First-principles data

| formula | symmetry | theory | result |
|---|---|---|---|
| Ni₁₂InSn₃ | P4/mmm | DFT (r2SCAN) | net spin magnetic moment including spin–orbit interaction 1.33 μB per formula unit |
| LaYCo₆ | R3m | DFT (r2SCAN) | heat of formation -0.01 eV atom⁻¹ |
| ScMnPdPt | Pmmm | DFT (r2SCAN) | number of electrons in occupied 3d states per Sc atom 1.8; occupied Sc 3d band centre relative to EF -3.24 eV; number of electrons in occupied 3d states per Mn atom 5.5; occupied Mn 3d band centre relative to EF -3.32 eV; number of electrons in occupied 4d states per Pd atom 9.3; occupied Pd 4d band centre relative to EF -3.75 eV |
| AgMg₂InTe₄ | I4̄2m | hybrid DFT (HSE06) | computed band gap 2.05 eV |